Simulation summary

TaNbP2 (P-6m2) (at 8 GPa) was studied in PBE, where its lowest zone-centre optic mode frequency (negative when imaginary) equals 191.7 cm-1.
Within r2SCAN, calcium manganite (CaMnO3) (Pnma) (spins alternating (001) planes) is found to have a maximum atom-resolved spin moment of 2.714 μB and an energy referenced to the solution from a ferromagnetic initial guess of -30.95 meV per Mn atom. Experimentally, CaMnO3 (orthorhombic perovskite, Pnma) has an ordered moment of 2.75 μB (for Mn).
SnPb3S4 (Cmmm) (at 4 GPa) was studied in LDA (remark: without LO-TO splitting), where its highest-frequency Γ mode without LO–TO splitting equals 266 cm-1.
Within TPSS, bismuth antimonate (BiSbO4) (Cmmm) (+1.6% uniaxial strain along [010]) is found to have a strain energy per atom of 2.347 meV/atom and a uniaxial stress σ (positive in tension) of 3.333 GPa.
AlB5P6 (Cm) (+1.6% uniaxial strain along [100]) was studied in HSE06@PBE, where its calculated band gap E_g equals 1.8 eV.
Al3P2As (C2221) was studied in PBEsol, where its direction-averaged hole mass m_h (harmonic mean) equals 0.307 m₀ and its relative energy E_rel (reference: I-4m2 ordering) equals -1.804 meV/atom.
Within SevenNet-l3i5 (machine-learned potential), InBSF4 (F-43m) is found to have a mean atomic volume of 14 Å³ per atom.
Within PBEsol, Cu2CdSnO4 (C2/m) (+1.5% biaxial strain in the (001) plane, other dimensions held) is found to have a calculated band gap E_g of 0.0 eV.
Within PBEsol, CdInGaS4 (P222) is found to have a formation energy per atom of -0.6 eV/atom.
Within LDA, As4S3Te3 (C2/m) (on the lattice of Sb4S3Te3) is found to have a calculated band gap E_g of 0.0 eV.
sodium scandium tetrafluoride (NaScF4) (R-3m) was studied in r2SCAN, where its a-axis length equals 3.721 Å, its c-axis lattice parameter equals 18.04 Å, its density ρ equals 3.315 g/cm^3 and its average nearest-neighbor distance equals 2.127 Å.
GaIn6P7 (R3m) (-2.4% biaxial strain in the (0001) plane, other dimensions held) was studied in GFN1-xTB (tight binding), where its strain energy per atom equals 15.64 meV/atom and its mean biaxial stress (tension positive) equals -4.237 GPa.